* elementary step CuO(cod)(ads) → CuO(ads) + cod(ads) on Cu(111), cod: 1,5-cyclooctadiene: r2SCAN+rVV10//rev-vdW-DF2 (remark: this method puts whole depositions too far uphill) reaction energy with each species adsorbed separately 1.22 eV
* amorphous phase of In-Ga-Zn-O with 1:2:1 cation stoichiometry, Zn atom (bonded to 5 O; 3.64 Å from the defect) at an O vacancy with one H 3.9 Å away (charge -1; as H on metal; the missing O was bonded to 1 In and 2 Ga; the metals nearest to the vacant site are In at 1.4 Å, Ga at 1.7 Å, Zn at 2.2 Å, Ga at 2.8 Å and Zn at 3.6 Å): r2SCAN (remark: not checked against measurements; a learned potential made the glass; metals trap two of the electrons, and in HSE06 such forms are almost never as stable as charge +1; without the cell's charged background, about 0.2 eV higher per unit of positive charge; with the core hole its sign may differ) initial-state Zn 1s core-level binding energy shift relative to the Zn average in the defect-free film -0.22 eV, defect-induced initial-state shift in the Zn 1s binding energy of the same atom -0.10 eV
* gas-phase dissociative ionization e⁻ + ScEt2(NH2) → ScEt(NH2) + C2H5⁺ + 2 e⁻: B2GP-PLYP-D3(BJ)//ωB97X-D3(BJ) (remark: not checked against measurements) thermodynamic energy threshold E_thr at 0 K 10.93 eV
* parallel bilayer of CdI₂-type ZnI₂ in AbC BcA stacking, stacking notation starts at the bottom, capitals mark anions: optB86b-vdW (remark: not checked against measurements) valence band maximum with respect to the top-surface vacuum level -6.128 eV, energy of the conduction band bottom with the top-side vacuum level set to zero -4.408 eV
* alpha-quartz SiO₂, germanium–oxygen complex (Ge_Si–Oᵢ), charge-state-specific ground-state geometry: HSE06 (remark: the supercell may bias an open shell's anisotropy; it may have changed its form; not checked against measurements) ΔE_form (+2% biaxial strain, (001) plane, q = -1, EF at VBM) -319 meV
* Mo atom dissolved interstitially in amorphous Hf₂Si₂O₅N₂, q = +2, EF = Eg/2 above the VBM, average of the lowest-energy sites of all cells: HSE06 on r2SCAN geometries (remark: not checked against measurements; a learned potential made the glass) E_sol vs. isolated Mo atom -3.62 eV
* aqueous oxidation of the Si-B bond of SiH2(OH)-BH3⁻ (a cluster model of boron-doped silicon) by peracetic acid with HF, concerted oxidation pathway, 3 extra explicit waters, 1 mol L⁻¹ pre-associated etchant: ωB97M-V/SMD//B3LYP-D4 (remark: this method missed its lab check) reactant complex (RC) electronic energy relative to infinitely separated reactants -38.1 kJ mol⁻¹, electronic energy of the transition state relative to the separated reactants (Si-O forms, B-O forms, Si-B breaks and O-O breaks) 44.1 kJ/mol, Eel(product complex) − Eel(separated reactants) -543.6 kJ mol⁻¹
* the reaction Ti(CH3)2Cp2* → Ti(CH3)2(Cp)* + (Cp)* on Si/Ti-terminated Ti5Si3(0001): optB88-vdW//rev-vdW-DF2 (remark: the same calculation in rev-vdW-DF2 missed its lab check; the program warned about an electronic state; the path may rise further; only an estimate, as no saddle converged) transition-state energy relative to the adsorbed reactant 0.42 eV, transition-state level on the energy profile, with the gas-phase reactant as zero -1.40 eV
* gas-phase ligand-exchange reaction W(CH₃)₆ + Zn(C₂H₅)₂ → W(C₂H₅)(CH₃)₅ + Zn(C₂H₅)(CH₃): PBE0-D3(BJ)//ωB97X-D3(BJ) (remark: not checked against measurements) H(products) − H(reactants) at 298 K -14.1 kJ mol⁻¹
* amorphous indium-zinc oxide (1:1 In:Zn), Zn atom (bonded to 4 O; 2.31 Å from the defect) at interstitial H (charge +1; as a hydroxyl; nearest metals Zn at 2.3 Å, Zn at 2.3 Å, Zn at 2.6 Å, Zn at 2.9 Å and In at 3.0 Å): LAK on r2SCAN geometries (remark: such values missed their lab check; a learned potential made the glass) ⁶⁷Zn NQCC (C_Q) -20.6 MHz
* HfO₂ (hafnium oxide) (Pca2₁), lanthanum–hydrogen complex (La_Hf–Hᵢ), charge +1, spin 1/2, about C1 symmetry, nucleus: O with 1 O at 2.07 Å, 2 Hf at 2.09 to 2.11 Å and 1 La at 2.30 Å, with the most spin: r2SCAN on HSE06 geometries (remark: a lower, rearranged state exists; the electron may be partly the host's own) ¹⁷O NQCC -7.86 MHz, spin-up minus spin-down electron count in the atom's Voronoi cell 0.485 electrons
* β-Si₃N₄(0001) with surface densities of 6.0 NH₂/nm² and 6.0 NH/nm², etch step (*N)2(*NH)Si(NH2) + HCl(g) + H2O(g) → (*N)2(*NH)SiCl + H2O(g) + NH3(g) (HCl replacing NH2, with H2O as the proton's relay), surface unit cell of 1.50 nm²: transition-state theory on ωB97M-V//r2SCAN+rVV10 with a CCSD(T) cluster correction (remark: r2SCAN+rVV10 missed its lab check on barriers; a higher saddle may lie on the way; the saddle covers only a later part of the step) log10 k (k in s⁻¹) at 25 °C, starting from the adsorbed state -22.3, log10 k (k in s⁻¹) at 250 °C, starting from the adsorbed state -6.8, log10 k (k in s⁻¹) at 600 °C, starting from the adsorbed state 1.5
* hexagonal CdS, platinum interstitial (Ptᵢ), under the most favourable growth conditions for the dopant, Δμ_Pt = -0.14 eV relative to the elemental phase: r2SCAN+rVV10 with HSE06 band edges (remark: a lower state may be missing; an unsure finite-size correction; not checked against measurements) energy of formation for net charge +4 with the electron chemical potential at the VBM 1.14 eV, energy of formation for net charge +3 with the electron chemical potential at the VBM 0.88 eV
* adsorbed SiHI₂ on Si-terminated Mo₃Si(110) carrying 14.8 pre-adsorbed F per nm², 1.35 nm² surface supercell: optB88-vdW//rev-vdW-DF2 (remark: the same calculation in rev-vdW-DF2 missed its lab check on clean surfaces; the surface itself rearranges; the layer rearranges into a higher form than its reference, and a lower one may exist; an adsorbed state may be short-lived; the layer has a lower arrangement that the search missed; may include a further rebuilding of the surface) shift in adsorption energy vs. the clean surface (positive if weaker) 1.64 eV
* amorphous phase of In-Ga-Zn-O with 2:3:1 cation stoichiometry, In atom (bonded to 5 O; 3.17 Å from the defect) at interstitial H (charge +1; as a hydroxyl; nearest metals Ga at 2.5 Å, In at 2.7 Å, In at 2.9 Å, Zn at 3.1 Å and Ga at 3.1 Å): r2SCAN (remark: not checked against measurements; a learned potential made the glass; without the cell's charged background, about 0.2 eV higher per unit of positive charge; with the core hole its sign may differ) initial-state In 1s core-level binding energy shift relative to the In average in the defect-free film -0.12 eV, defect-induced initial-state shift in the In 1s binding energy of the same atom 0.08 eV
* Ga₂O₃ bulk phase (C2/m), etch reaction 1/2 Ga2O3(s) + 3 HCl(g) + PEt3(g) → GaCl3(PEt3)(g) + 1.5 H2O(g): r2SCAN+rVV10 net reaction energy per atom removed -1.76 eV